First-principles data

[r2SCAN meta-GGA] double perovskite Ca2CrOsO6: net magnetic moment μ = 0.00 μ_B/atom